Computed values

| formula | symmetry | system | theory | remark | result |
|---|---|---|---|---|---|
| Ta2Si | I4/mcm | (001) surface | r2SCAN | - | surface energy 2.8 J/m² |
| AgY$_3$F$_{10}$ | Fm-3m | - | HSE06 | - | calculated band gap 6.0 eV |
| (0001) MoTeSe surface | P-6m2 | - | r2SCAN+rVV10 | - | surface energy 0.2 J/m² |
| W$_2$ZnN$_4$ | Pmn2$_1$ | - | r2SCAN | - | volume 11 Å³ per atom |
| ScGa2Al | P4/mmm | - | r2SCAN | - | bulk modulus 87 GPa |
| Co$_2$Ta$_3$Si | Fd-3m | - | r2SCAN | - | largest atomic moment 1.06 μB; magnetisation 0.28 T; size of the spin polarisation at Fermi level 10 %; lead of parallel spins over the best other order 7 meV per magnetic atom |
| PtZr$_4$C$_3$ | P6$_3$/mmc | - | r2SCAN | - | density 8.42 g/cm³; energy above competing phases 70 meV/atom; cohesive energy 7.39 eV/atom; states at Fermi level 0.32 per eV per atom |
| ZrIr | Cmcm | (131) surface | r2SCAN | - | work function 4.1 eV |
| Hf$_3$In$_2$S$_6$ | P-31m | - | r2SCAN | - | magnetic moment 0.0 μB per atom |
| AlCoGeO$_5$ | P-1 | - | r2SCAN | - | volume 9 Å³ per atom |
| Mg$_2$K$_2$AsP | P4mm | - | HSE06 | - | calculated least direct gap 2.21 eV; calculated band gap with spin-orbit coupling 2.11 eV; density 2.48 g/cm³; energy above competing phases 3 meV/atom |
| Ga$_8$In$_3$GdClF$_{35}$ | P1 | - | r2SCAN | the magnetic order is undecided | magnetic moment 0.1 μB per atom |
| MnO$_2$ | Pnnm | - | r2SCAN+U | - | magnetic moment 0.0 μB per atom |
| Ti$_3$MgN$_4$ | Pm-3m | - | r2SCAN | - | formation energy -1.8 eV per atom |
| Ta13Nb2Tl | P4/nmm | - | r2SCAN | - | magnetic moment 0.0 μB per atom |
| Ti$_4$HgO$_3$ | P-3m1 | - | a learned potential, on a structure that the potential relaxed and DFT didn't | - | volume by a learned potential, on a structure that it relaxed and DFT didn't 11.68 Å³ per atom; formation energy by a learned potential, on a structure that it relaxed and DFT didn't -2.009 eV per atom; energy above rivals by a learned potential, on a structure that it relaxed and DFT didn't 109 meV per atom |